DFT results

Ba2Sn3Sb (barium tin antimonide) (space group #69) / r2SCAN meta-GGA / unscreened plasma energy of free electrons: 3.57 eV / least unscreened plasma energy over polarisations: 3.03 eV / lowest plasmon: 10.40 eV / sunlight absorbed by an opaque piece: 49 % / daylight through a 10 nm film: 29 % / width of hyperbolic range: 0.00 eV
Nb3AlC (space group Cmcm) / r2SCAN meta-GGA / unscreened plasma energy of free electrons: 3.40 eV / least unscreened plasma energy over polarisations: 2.26 eV / lowest plasmon: 20.01 eV / sunlight absorbed by an opaque piece: 45 % / daylight through a 10 nm film: 22 % / width of hyperbolic range: 0.00 eV
Ti8CN2 (space group #12) / r2SCAN meta-GGA / unscreened plasma energy of free electrons: 1.76 eV / least unscreened plasma energy over polarisations: 1.62 eV / lowest plasmon: 13.56 eV / sunlight absorbed by an opaque piece: 46 % / daylight through a 10 nm film: 24 % / width of hyperbolic range: 0.00 eV
Hf3NiCu2 intermetallic (space group #65) / r2SCAN meta-GGA / unscreened plasma energy of free electrons: 4.29 eV / least unscreened plasma energy over polarisations: 4.16 eV / lowest plasmon: 15.13 eV / plasmonic quality −ε1/ε2 at 633 nm: 0.16 / sunlight absorbed by an opaque piece: 42 % / daylight through a 10 nm film: 33 %
LaScPd4 intermetallic (space group #63) / r2SCAN meta-GGA / unscreened plasma energy of free electrons: 2.69 eV / least unscreened plasma energy over polarisations: 2.45 eV / lowest plasmon: 9.45 eV / sunlight absorbed by an opaque piece: 46 % / daylight through a 10 nm film: 19 % / width of hyperbolic range: 0.00 eV
AgGa4Al7 intermetallic (space group #164) / r2SCAN meta-GGA / unscreened plasma energy of free electrons: 9.41 eV / least unscreened plasma energy over polarisations: 8.81 eV / lowest plasmon: 14.70 eV / plasmonic quality −ε1/ε2 at 633 nm: 2.5 / sunlight absorbed by an opaque piece: 9 % / daylight through a 10 nm film: 8 %
Mg7Ag3 intermetallic (space group #12) / r2SCAN meta-GGA / unscreened plasma energy of free electrons: 6.45 eV / least unscreened plasma energy over polarisations: 6.19 eV / lowest plasmon: 10.18 eV / plasmonic quality −ε1/ε2 at 633 nm: 1.5 / sunlight absorbed by an opaque piece: 19 % / daylight through a 10 nm film: 21 %
CaAu2Ge (space group Cmcm) / r2SCAN meta-GGA / unscreened plasma energy of free electrons: 3.63 eV / least unscreened plasma energy over polarisations: 3.13 eV / lowest plasmon: 12.63 eV / sunlight absorbed by an opaque piece: 45 % / daylight through a 10 nm film: 25 % / width of hyperbolic range: 0.00 eV